r2SCAN predicts that Si2CGe (P-4m2) (-1.5% uniaxial strain along [100], other dimensions held) has an average nearest-neighbor distance ⟨d_NN⟩ of 2.096 Å, a shortest Ge–neighbor distance in the first coordination shell of 2.278 Å and a longest Ge–X distance (X = first-shell neighbor) of 2.297 Å.

r2SCAN predicts that AlInN2 (P3m1) (+1% biaxial strain parallel to (11-20), zero out-of-plane strain) has an average nearest-neighbor distance ⟨d_NN⟩ of 1.963 Å, a shortest In–neighbor distance in the first coordination shell of 2.110 Å and a longest In–X distance (X = first-shell neighbor) of 2.204 Å.

r2SCAN predicts that Ti3ZrHf2N6 (C2/m) (uniaxial ε_[100] = +1.6%, ε_⊥ = 0) has an average nearest-neighbor distance ⟨d_NN⟩ of 2.182 Å, a shortest Hf–neighbor distance in the first coordination shell of 2.228 Å and a longest Hf–X distance (X = first-shell neighbor) of 2.238 Å.

r2SCAN predicts that TaNbGe (I4mm) (on the lattice of TaNbSn) has an average nearest-neighbor distance ⟨d_NN⟩ of 2.924 Å and a mean bond length between the Ge site and its 10 nearest neighbours of 2.948 Å.

r2SCAN predicts that RhBaO6I (P312) (shear strain of +4.5% between the [11-20] and [0001] directions) has an average nearest-neighbor distance ⟨d_NN⟩ of 2.005 Å, a shortest I–neighbor distance in the first coordination shell of 1.911 Å and a longest I–X distance (X = first-shell neighbor) of 1.915 Å.

r2SCAN predicts that InZr4AlC2 (P-6m2) (at the lattice parameters of MgZr4InC2) has an average nearest-neighbor distance ⟨d_NN⟩ of 2.542 Å and a mean bond length between the Al site and its 12 nearest neighbours of 3.260 Å.

r2SCAN gives CdAg2SiO4 (I-42m) (at the lattice parameters of Ag2ZnSiO4) an average nearest-neighbor distance ⟨d_NN⟩ of 1.849 Å and a mean bond length between the Cd site and its 4 nearest neighbours of 2.088 Å.

r2SCAN gives VGe (P213) (on the lattice of RuGe) an average nearest-neighbor distance ⟨d_NN⟩ of 2.452 Å and a mean bond length between the V site and its 13 nearest neighbours of 2.777 Å.

HSE06 gives ScLuB2O6 (R-3) (uniaxial ε_[0001] = +1%, ε_⊥ = 0) an average nearest-neighbor distance ⟨d_NN⟩ of 1.539 Å, a shortest Sc–neighbor distance in the first coordination shell of 2.128 Å and a longest Sc–X distance (X = first-shell neighbor) of 2.128 Å.

r2SCAN gives CoGaF6 (R-3) (remark: doubtful: two programs disagree under PBEsol) an average nearest-neighbor distance ⟨d_NN⟩ of 1.893 Å, a unit-cell edge length c of 13.20 Å and a mean bond length between the Ga site and its 6 nearest neighbours of 1.890 Å.

r2SCAN predicts that Hf2ScN (Cmmm) (at the lattice parameters of ScTi2N) has an average nearest-neighbor distance ⟨d_NN⟩ of 2.153 Å and a mean bond length between the Hf site and its 2 nearest neighbours of 2.106 Å.

r2SCAN gives Cd2SSe (I4_1/amd) (+1.5% biaxial strain parallel to (001), zero out-of-plane strain) an average nearest-neighbor distance ⟨d_NN⟩ of 2.735 Å, a shortest Cd–neighbor distance in the first coordination shell of 2.703 Å and a longest Cd–X distance (X = first-shell neighbor) of 2.863 Å.